tetragonal dizirconium silicide (I4/mcm, tetragonal), Zr-site Al, 1 out of 16
functional: DFT-r2SCAN
lattice parameter a: 6.616 angstrom
lattice constant c: 5.261 angstrom
mean distance between the dopant and its 15 nearest neighbours: 3.208 angstrom
volume change per atom: -1.063 %

LuMn2Ge2 (I4/mmm), (100) surface, 3.8 Å film
functional: DFT-r2SCAN
remark: doubtful
work function Φ: 4.2 eV

orthorhombic BaMgS2(1 0 0) surface (Pnma, orthorhombic), d_slab = 7.1 Å
functional: DFT-r2SCAN
electron affinity χ: 3.3 eV

orthorhombic Cd3ZnSTe3 (Amm2, orthorhombic), neutral vacant Te site (next to 4 Cd), 32-atom cell, chemical potentials of the pure elements
functional: OFR2
remark: doubtful: it includes the strain energy of another functional's geometry
E_form: 1.9 eV

2H-cuprous aluminate, O-site Br, 1 out of 16
functional: DD-r2SCANH
computed energy separation between the highest filled and lowest empty states: 0.000 eV

Ti2WSi2 (P4/mbm)
functional: DFT-PBEsol
elastic stiffness constant C44: 145.2 GPa
Poisson's ratio (Hill): 0.231
polycrystalline longitudinal elastic wave velocity v_l: 6.835 km/s
v_t (polycrystal): 4.040 km/s
elastic Debye temperature θ_D: 547.5 K

SrNi2Ge (P63/mmc), neutral Sr interstitial, 32-atom cell, from the pure elements
functional: MACE-MPA-0 (machine-learned potential)
E_form: 2.8 eV

orthorhombic Zr4GaC2 (Cmcm, orthorhombic), Zr-site Hf (4-fold site), 1 out of 24
functional: MS-PBEl
DOS near E_F (about ±0.4 eV): 0.488 states/eV per atom